Calculated properties

r²SCAN+rVV10 gives VSbP (Pmn2₁) a cell volume per atom of 19.8 Å³ per atom.